{"compound": "a regular Si-Si bond near the interface of SiO2 on relaxed Si0.5Ge0.5(001)", "system": "0.7 Å into the Si0.5Ge0.5 from interface 2, total charge +1, reaction: Si-H-Si → Si-Si + H on a nearby anion", "method": "HSE06 + transition-state theory with a kT/h prefactor", "remark": "one path at one site in one model; the products have a lower arrangement; not checked against measurements", "decadic logarithm of the ZPVE-corrected rate constant of the reverse reaction in s⁻¹ at 125 °C": -2.9, "decadic logarithm of the ZPVE-corrected rate constant of the reverse reaction in s⁻¹ at 400 °C": 3.8}
{"compound": "AlTi₂N", "space_group": "P6₃/mmc", "system": "point defect Cᵢ, C_N plus the kicked-out N atom, p_CH₄ = p_H₂ = 1 bar, competing compounds not considered", "method": "r2SCAN+rVV10 on rescaled r2SCAN geometries", "remark": "not checked against measurements; the lowest interstitial has a host atom off its site, which may take a high barrier to reach; in the undisturbed crystal it would dissolve less, bind to vacancies more strongly and perhaps move faster", "log10 of the carbon solubility (atoms per host atom) at 100 °C": -11.0, "log10 of the carbon solubility (atoms per host atom) at 400 °C": -3.7}